Calculated properties

Q: What does r2SCAN+rVV10 give for the reaction O-Zr(C5H5)(NMe2)2* + H2O → O-Zr(C5H5)(NMe2)(OH)* + HNMe2 (co-reactant's ligand exchange; following O-H* + ZrCp(NMe2)3 → O-Zr(C5H5)(NMe2)2* + HNMe2; the grafted Zr is bonded to two O of the surface) on amorphous InGaZnO4 with 6.9 OH per nm² (1.16 nm² cell) (remark: one patch of a glass that a learned potential made)?
A: The zero-point correction to the adsorption energy before reaction is 0.12 eV and the zero-point correction to the reaction energy (from the separated reactants to the separated products) is 0.03 eV.